Compound	Symmetry	System	Theory	Remark	Result
(332) ScAl<sub>3</sub> surface	-	L12 structure, unreconstructed, vicinal to (111), lowest-energy edge termination in PBEsol at midway chemical potentials, whose least coordinated atom is Al with 7 neighbours, with 0.33 fewer Sc atoms per period than the crystal and its terraces would have	DFT-PBEsol	not checked against measurements	γ<sub>surf</sub> (chemical potentials midway between the pure elements' limits) 1.53 J/m^2
zinc-blende InSb	F-43m	interstitial As	HSE06 + a hydrogenic model with r²SCAN's band mass	an unsure finite-size correction; a lower state may be missing; spin-orbit coupling matters here, and is left out; this method missed its lab check	(+/0) level relative to the valence band maximum 0.36 eV; (+/0) level's depth below the conduction band minimum 0.00 eV